| compound | case | measured | theory | computed band gap [eV] |
|---|---|---|---|---|
| FeB-type titanium monosilicide | 5 GPa | TiSi (Pnma) at ambient pressure: band gap 0 eV (metallic, no gap) | DFT-PBE | 0.00 |